Task: estimate the r2SCAN and HSE06 result for monoclinic BaPdF5 in C2/c, No. 15.
Answer: frequency of the strongest IR mode 331 cm⁻¹, integrated intensity of the strongest infrared absorption band 508 km/mol, ΣI_IR 1720 km/mol and highest longitudinal-optic (LO) polar mode frequency 609 cm⁻¹

Q: What does r2SCAN + spin-orbit coupling give for orthorhombic In2Te2S in Imm2, No. 44?
A: The ratio of a-axis electrical conductivity to relaxation time at 900 K without doping is 0.0013 ×10¹⁸ per Ω m s, the b-axis electrical conductivity per relaxation time σ/τ of the undoped material at 900 K is 0.0020 ×10¹⁸ per Ω m s and the intrinsic electrical conductivity in the c direction divided by the relaxation time at 900 K is 0.0010 ×10¹⁸ per Ω m s.

Task: estimate the r2SCAN+U result for monoclinic Mg2Mn(PO4)2 in P2_1/c, No. 14.
Answer: magnesium phonon band centre 339 cm⁻¹, manganese phonon band centre 188 cm⁻¹, phosphorus phonon band centre 651 cm⁻¹ and oxygen phonon band centre 515 cm⁻¹

Q: What does r2SCAN + spin-orbit coupling give for hole carriers in orthorhombic BaGeN2 in Cmce, No. 64?
A: The Seebeck coefficient at 900 K and a carrier concentration of 1e+18 cm⁻³ is 778 μV/K, the Seebeck coefficient at 900 K and a carrier concentration of 1e+19 cm⁻³ is 580 μV/K, the Seebeck coefficient at 900 K and a carrier concentration of 1e+20 cm⁻³ is 384 μV/K and the Seebeck coefficient at 900 K and a carrier concentration of 1e+21 cm⁻³ is 206 μV/K.

Q: What does DFT (r2SCAN) give for tetragonal ordered ZnSe0.2S0.8 in I-4m2, No. 119 (T/K = 300)?
A: The lattice thermal conductivity κL of an individual 100 nm crystallite along the a axis is 7.7 W m⁻¹ K⁻¹, the single-grain lattice thermal conductivity κl (b axis, 100 nm grain) is 7.7 W m⁻¹ K⁻¹ and the lattice thermal conductivity along the c axis within a single 100 nm grain is 4.4 W m⁻¹ K⁻¹.

Q: What does DFT (r2SCAN) give for tetragonal Mn7Pd9 in I4/mmm, No. 139 (T/K = 600) (remark: metallic, and in good metals electrons carry most of the heat; by PBEsol, their part is 56 W/(m K) at 300 K; the lattice part leaves out scattering by electrons, so may be too high)?
A: The phonon thermal conductivity is 2.9 W m⁻¹ K⁻¹, the isotopically pure lattice thermal conductivity is 2.9 W m⁻¹ K⁻¹, the lattice contribution to the thermal conductivity with 100 nm grains is 2.4 W m⁻¹ K⁻¹, the lattice component of thermal diffusivity is 1.0 mm²/s, the volumetric heat capacity at constant volume is 2.77 MJ/(m³ K) and the anharmonic phonon line width in % of frequency (heat-capacity-weighted average) is 2.8.

Q: What does DFT (r2SCAN) give for tetragonal MnAlSi in I4mm, No. 107 (T/K = 600)?
A: The median mean free path of heat-carrying phonons is 12 nm, the median phonon group velocity (heat-carrying modes) is 4.5 km s⁻¹ and the median relaxation time of heat-carrying phonons is 2.9 ps.

Q: What does DFT (r2SCAN) give for Ba2MoO5 in Pna21 (at 300 K)?
A: The third-order force as a percentage of the second-order force for classical thermal displacements is 16, the 100 × τ_4ph⁻¹/τ_total⁻¹ for heat-carrying modes is 7 and the percentage contribution of tunneling to thermal conductivity is 27.

Q: What does DFT (r2SCAN) give for Cu3MnSe4 in P-43m?
A: The 1D u_rms(Cu) at 0 K is 0.051 angstrom, the 1D u_rms(Mn) at 0 K is 0.045 angstrom and the 1D u_rms(Se) at 0 K is 0.045 angstrom.

Task: estimate the DFT (r2SCAN) result for Sn3O4 in P42/mbc (at 300 K).
Answer: frequency ω at which the normalized cumulative κL of 100 nm grains reaches 50% 51 cm⁻¹ and frequency ω at which the normalized cumulative κL of 100 nm grains reaches 90% 234 cm⁻¹

Task: estimate the r2SCAN+rVV10 result for monoclinic In2Se5 in C2/m, No. 12.
Answer: average volume per atom 27.2 Å³ per atom

Task: estimate the DFT (r2SCAN) result for monoclinic NaGeTaO5 in C2/c, No. 15 (T/K = 300).
Answer: a-axis lattice thermal conductivity 2.2 W m⁻¹ K⁻¹, κ_lat (b axis) 1.9 W m⁻¹ K⁻¹ and lattice thermal conductivity along the c axis 3.3 W m⁻¹ K⁻¹